Crystal  Case  Method  Relative energy of the most stable configuration found at 4.37 Å separation (q = -2, closest pair set to zero) [eV]
w-AlN  magnesium substituting for aluminum adjacent to zinc substituting for aluminum (MgAl–ZnAl)  r²SCAN  -0.27